Simulation summary

Pt (platinum) (Fm-3m), S_i, other low-energy S position, CN = 6 (Pt), 1.97 Å to the nearest regular Pt lattice site; DFT (r2SCAN) (remark: run without spin, though r2SCAN would give the crystal moments); nearest S–Pt separation 2.20 Å
rutile titanium dioxide, Os_Ti, charge +3, spin 1/2, about D2h symmetry, nucleus: Ti with 6 O at 1.91 to 2.09 Å, 3.64 Å from the atom with the most spin, mean of 4 alike; DD-PBE0 on HSE06 geometries (remark: not checked against measurements; the sign means little, as η is near 1); nuclear quadrupole coupling constant C_Q of ⁴⁷Ti -22.9 MHz